Zn4Cu5Ag (110) surface (P4/mmm), 6.2 Å thin film / GAM (remark: doubtful: it includes the strain energy of another functional's geometry) / surface energy γ 1.12 J m⁻²
ordered Mg0.5Zn0.5SiN2 (I-4) / HSE06 / energy relative to the composition-weighted average of ZnSiN2 and MgSiN2 in their I-42d forms -4.556 meV atom⁻¹
InAg5Au4 (100) surface (C2/m), 21.7 Å thin film / LDA (remark: doubtful: it includes the strain energy of another functional's geometry) / surface energy γ 1.33 J m⁻²
In5Rh (I4/mcm), substitutional lead on the indium site (10-fold site), 1-in-20 replacement / PET-OMat-S (machine-learned potential) / energy of substitution 0.64 eV